Simulation summary

monoclinic PbAg2Br4 (space group C2/m), -0.75% biaxial strain in the (010) plane by HSE06 -> computed Eg (direct) 3.628 eV
tetragonal Cu3SbSe4 (space group I-42m) by HSE06 (remark: doubtful) -> computed Eg (direct) 0.262 eV [measured: band gap 0.3 eV (direct, approximate)]